DFT results

Task: estimate the GGA-PBEsol result for a neutral Sb vacancy (site 3 of 7) in In3Ga4Sb7 (space group P1) (28-atom cell).
Answer: mean radial shift ⟨Δr⟩ of the defect's first neighbours (negative if inward) -0.530 Å and displacement d_max of the most displaced host atom 0.973 Å

Task: estimate the HISS result for a (110)-oriented Rh2ZnB surface (space group Cmcm, orthorhombic) (5.6 Å film) (remark: doubtful: it includes the strain energy of another functional's geometry).
Answer: surface energy 2.12 J m-2

Q: What does r2SCAN+D3(BJ) give for a Sb atom occupying a Te lattice site (Sb_Te) in YAsTe (space group Pnma, orthorhombic) (1 in 8) (remark: doubtful)?
A: The substitution energy E_sub is 1.61 eV.

Task: estimate the GGA-PBEsol result for a (100)-oriented K2NaCdF6 surface (space group I4/m, tetragonal) (12.0 Å film).
Answer: surface energy 0.36 J m-2

Q: What does GGA-PBEsol give for a neutral missing Te atom (v_Te) in Cs2Mn3Te4 (space group Ibam, orthorhombic) (36-atom cell, from the pure elements) (remark: not the ground state; doubtful: it relaxed to a cell whose proportions differ from the given one's by over 8%)?
A: The formation energy is 2.79 eV.

Task: estimate the PET-MAD-S 1.6 (machine-learned potential) result for Mg8Rh3Au (space group C2/m, monoclinic).
Answer: transverse elastic wave velocity in the polycrystal 2.673 km s⁻¹ and θD^el 344.2 K

Q: What does MACE-MPA-0 (machine-learned potential) give for TaNbPd10Ag4 (space group Cmmm, orthorhombic)?
A: The bulk modulus B0 is 142 GPa.

Task: estimate the HSEsol result for a Bi atom occupying a Te lattice site (Bi_Te) in SrLaAgSTe2 (space group Cmcm, orthorhombic) (1 in 12).
Answer: computed occupied-unoccupied gap 0.000 eV